Simulation summary

[HSE] molybdenum phosphide (MoP) (No. 109), (110) slab, thickness t = 6.8 Å (remark: doubtful: it includes the strain energy of another functional's geometry): specific surface energy = 2.22 J/m2
[DD-RSH-CAM] barium zirconate (BaZrO3) (No. 140): calculated largest energy gap near the Fermi level = 6.027 eV, calculated HOMO-LUMO energy gap ΔEHL = 6.027 eV [expt.: BaZrO3 (cubic perovskite, Pm-3m): band gap 5.3 eV]
[vdW-DF3-opt2] Ca2TaPt3Ge4 (C222), Sb substituting for Ge (site 3 of 3), 1 in 12: ΔE_sub = 0.38 eV
[r²SCAN] Mg3Os6TaTi2 (No. 65): formation energy = -0.18 eV atom⁻¹
[HSE] Ag11CuSbSn3 (No. 25), neutral Sb-on-Sn antisite (next to 11 Ag and 1 Cu), 32-atom simulation cell: D(E) averaged from about 0.4 eV below to about 0.4 eV above EF = 0.218 states/eV per atom
[r2SCAN+SOC] Al4Cu3La2Pd (No. 115), substitutional Sn impurity at the Al site (site 1 of 3), 1 in every 16 substituted (remark: doubtful: it includes the strain energy of another functional's geometry): ΔE_sub = -0.20 eV
[rVV10] SSe7Sn3Ti (No. 156), substitutional N impurity at the Se site (site 4 of 7), 1 in every 28 substituted: cell spin magnetic moment = 1 μ_B, largest local magnetic moment (spin contribution) = 0.508 μ_B
[r²SCAN] IrNiTaZn (No. 119), (100) slab, thickness t = 3.9 Å: D(E) averaged from about 0.2 eV below to about 0.2 eV above EF = 0.428 states/eV per atom
[rMS-RPBEl] LiNaTe (No. 129), (100) slab, thickness t = 11.2 Å (remark: doubtful: it includes the strain energy of another functional's geometry): specific surface energy = 0.35 J/m2
[r²SCAN] Mg2O8V3 (No. 12): volume = 10.3 Å³/atom
[PET-OMAD-S (machine-learned potential)] MoNbP3Ta (No. 156), substitutional N impurity at the P site (next to 3 Nb and 3 Ta), 1 in every 12 substituted: ΔE_sub = 0.97 eV
[optB88-vdW] AlBiCd2O6 (No. 146), substitutional In impurity at the Cd site (site 2 of 2), 1 in every 8 substituted (remark: doubtful: it includes the strain energy of another functional's geometry): ΔE_sub = -1.35 eV
[HSE] CoFePt (No. 107), (110) slab, thickness t = 3.8 Å (remark: doubtful: the cells may be in different spin or electronic states, so their differences needn't come from the stated change): net magnetization = 1.99 μ_B/atom
[HSE] GaInN3Sc (No. 5), neutral O interstitial defect, 36-atom supercell, elemental reference states (remark: doubtful: it includes the strain energy of another functional's geometry): defect formation enthalpy ΔHf = 0.17 eV
[HISS] V3W2Al (P4/mmm), (101) surface, 11.7 Å film: work function = 3.73 eV
[GGA-PBEsol] Sb6ScY5 (No. 12), neutral Sb self-interstitial, 36-atom supercell, elemental reference states: defect formation enthalpy ΔHf = 3.44 eV